Computed values

* rhombohedral Ge₇Si₃ (space group R3m, No. 160): GFN1-xTB (tight binding) bulk elastic modulus 73 GPa